{"compound": "Zr6Se3S", "space_group": "Amm2", "method": "LDA", "remark": "doubtful: it includes the strain energy of another functional's geometry", "enthalpy of mixing ΔH_mix from the I4/mmm end members Zr3Se2 and Zr3S2 [meV atom⁻¹]": 10.25}